DFT results

Crystal & Symmetry & Theory & Remark & Highest zone-center phonon frequency [cm-1] \\
\hline
KNa₂P & R3m, no. 160 & DFT (PBEsol) & without LO-TO splitting & 234 \\
WNiAl & Cmmm, no. 65 & SevenNet-l3i5 (machine-learned potential) & doubtful: it relaxed to a cell whose proportions differ from the given one's by over 8%; without LO-TO splitting & 320 \\
BaPdAuGa & R3m, no. 160 & DFT (PBEsol) & without LO-TO splitting & 186 \\
Sc₃BiSeO₅ & P2₁/m, no. 11 & MACE-MPA-0 (machine-learned potential) & without LO-TO splitting & 624 \\